HSE06 on r2SCAN geometries gives an In atom (neighbours O at 2.06, 2.14, 2.21 and 2.63 Å; H at 1.69 Å; nearest metal In at 3.17 Å; 1.69 Å from the defect) at an O vacancy holding two H (charge 0; as two H on metals; the missing O was bonded to 1 In, 1 Ga and 1 Zn; nearest metals Zn at 2.6 Å, In at 2.6 Å, Ga at 2.7 Å, Zn at 2.9 Å and Zn at 3.2 Å) in amorphous InGaZnO4 of low density (5.53 g/cm³) (remark: such values missed their lab check, which had only other elements; a learned potential made the glass) an indium-115 quadrupolar coupling C_Q of -620 MHz and a η$_Q$ of 0.21.